Calculated properties

When orthorhombic CrVGe2O8 in Imm2, orthorhombic is calculated with r²SCAN, the formation energy per atom is -2.09 eV/atom.
When orthorhombic Al4AgCu3Co2 in Amm2, orthorhombic is calculated with PBEsol, the calculated E_g is 0.00 eV.
When a neutral Fe vacancy (site 3 of 3) in Fe7Ga in I4/mmm (32-atom cell) is calculated with r2SCAN+rVV10, the density of states N(E) averaged over approximately E_F ± 0.4 eV is 0.592 states/eV per atom, the spin polarisation near the Fermi level is -44.67 %, the total magnetization of the cell is 69.57 μB and the largest atomic spin magnetic moment is 2.840 μB.
When a phosphorus dopant on a germanium site (site 1 of 3) in monoclinic Ni2Pt3Ti5Ge5 in C2, monoclinic (1 out of 10) is calculated with r2SCAN+SOC (remark: doubtful: it includes the strain energy of another functional's geometry), the substitution energy is 0.11 eV.